First-principles data

Formula & Symmetry & Case & Functional & Remark & Relaxation volume (charge state -1, electron reservoir at the VBM) [Å^3] & V$_{rel}$ (q = -1, E$_F$ = CBM) [Å^3] & Biaxial strain coefficient of the formation energy ((001) plane, tensile strain positive) in charge state -1, Fermi energy at the valence-band maximum [meV/%] & Strain sensitivity of the defect formation energy under [100] uniaxial tensile stress, signed minimum over orientations (q = -1, Fermi level at VBM) [meV/%] & Upper limit over orientations of the formation energy vs. tensile strain slope, uniaxial stress along [100], charge -1, Fermi energy at the valence band edge [meV/%] \\
\hline
4H-SiC & P6$_3$mc, no. 186 & Cl$_{\mathrm{C}}$-Be$_{\mathrm{Si}}$, ground-state configuration in each charge state & r²SCAN & not checked against measurements & 9.3 & 9.0 & -229 & -112 & -62 \\